DFT results

Calculations on hexagonal Ti5CuSb3 (P6_3/mcm) with Ziman's formula (on r2SCAN's electron-phonon coupling, with PBEsol's spin-orbit correction) yield a d ln ρe-ph/dT at room temperature (r2SCAN, SOC-corrected where applicable) of 0.370 % per K. Calculations on rhombohedral TlSn4Se8 (R-3m) with Ziman's formula (on r2SCAN's electron-phonon coupling, with PBEsol's spin-orbit correction) yield a d ln ρe-ph/dT at room temperature (r2SCAN, SOC-corrected where applicable) of 0.347 % per K.